Simulation summary

WC run on Nb2GaC MAX phase (P63/mmc) finished: density of states within about 0.2 eV of the Fermi energy = 0.437 states/eV per atom
PET-OMat-S+D3(BJ) (machine-learned potential) run on rhombohedral In2Ga5As7 (R3m) finished: lowest optical-branch frequency at the BZ center (negative for an imaginary mode) = 28.14 1/cm
mTASK run on WMoS3Se, ultrathin sheet, uniaxial strain of +1% in the sheet plane, transverse to the shortest primitive vector finished: effective mass of electrons = 0.35 m0
rVV10 run on monoclinic C8H8BrNO2 (P21) (remark: without LO-TO splitting) finished: highest phonon wavenumber at q = 0 (without LO–TO splitting) = 3495 1/cm
DFT-r2SCAN run on MgC2 (P42/mnm), +3% biaxial strain in the (100) plane, other dimensions held (remark: doubtful) finished: reciprocal of the direction-averaged inverse hole effective mass = 1.439 m0
DFT-r2SCAN run on hexagonal MgZn5Se6 (P-62m) finished: reciprocal of the direction-averaged inverse hole effective mass = 0.297 m0
r²SCAN+D3(BJ) run on monoclinic C7H5BrS2 (P21) finished: E_f = 0.05 eV/atom
AM05 run on chalcopyrite zinc germanium arsenide (remark: doubtful: the gap is so narrow that the bands may be crossed or inverted) finished: calculated energy gap = 0.10 eV [lab value: band gap = 1.15 eV]
DFT-r2SCAN run on tetragonal Mg2Cu2BiSb (P-4m2) finished: elastic tensor component C33 = 106.4 GPa, elastic tensor component C44 = 45.61 GPa, VRH Poisson's ratio = 0.269, longitudinal sound speed in the polycrystalline material = 4.185 km/s, vt (polycrystal) = 2.354 km/s, Debye temperature derived from elastic moduli = 284.6 K
DFT-r2SCAN run on tetragonal La2NiPtGa4Al8 (I4/mmm) finished: density = 5.790 g/cc, mean NN distance = 2.556 Å, lattice parameter a = 6.000 Å, c = 16.35 Å, Ni-site bond length averaged over the 8 nearest neighbours = 2.460 Å
MGGAC run on trigonal silver gallium oxide (P3m1) finished: effective mass of electrons = 0.27 m0
DFT-HSE06 run on tetragonal ordered ScAs0.5Sb0.5 (P4/mmm) (remark: doubtful: it includes the strain energy of another functional's geometry) finished: structural energy difference relative to the P63/mmc form = 59.48 meV/atom
optB88-vdW run on SnReS4 (P2/m) finished: density of states within about 0.2 eV of the Fermi energy = 0.667 states/eV per atom
rev-vdW-DF2 run on trigonal HfSnPtS6 (P3m1) finished: reciprocal of the direction-averaged inverse hole effective mass = 1.212 m0
DFT-r2SCAN run on hexagonal Ag3C (P6322) finished: cell volume per atom = 15.6 Å³/atom
optPBE-vdW run on L12 Fe3Ga, -0.75% uniaxial strain parallel to [111] finished: magnetic moment per atom = 1.74 μB per atom
rMS-RPBEl run on orthorhombic PdCrO4 (Cmmm), uud state (remark: doubtful: it includes the strain energy of another functional's geometry) finished: magnetic energy difference ΔE vs. the FM-start calculation = -22.06 meV per Cr atom
DFT-PBEsol run on TaMo3Ir2Co2 (Fmm2) finished: cell volume per atom = 13.9 Å³/atom
HSE06+D3(BJ) run on triclinic C4H6N4O3Se2 (P-1), biaxial ε∥ = -0.8%, (100) plane finished: calculated minimum direct energy gap = 4.244 eV
DFT (LDA) run on La3Al4Ge2 (C2/m) finished: cell volume per atom = 22.9 Å³/atom
DFT-PBEsol run on InAlPSb (P-4m2) finished: E_f = -0.17 eV/atom
HSE03 run on tetragonal MoCo4Al5 (P4/mmm), biaxial ε∥ = +2.4%, (001) plane finished: density of states within about 0.2 eV of the Fermi energy = 0.384 states/eV per atom, average in-plane stress (tensile positive) = 8.845 GPa
HSE06+D3 run on trigonal MgAt2 (P-3m1) finished: calculated minimum direct energy gap = 3.243 eV, isotropic shear modulus μ (Hill approximation) = 6.97 GPa, modulus of elasticity (Hill average) = 17.68 GPa, elastic tensor component C11 = 42.05 GPa, elastic tensor component C12 = 12.62 GPa, elastic tensor component C13 = 3.65 GPa
DFT-r2SCAN run on Fe2Co2Al (R-3m) finished: elastic tensor component C13 = 78.75 GPa, elastic tensor component C33 = 362.6 GPa, elastic tensor component C44 = 93.16 GPa, highest spin magnetic moment among all atomic sites = 2.853 μ_B, μ_orb of the most magnetic element = 0.043 μ_B, VRH Poisson's ratio = 0.244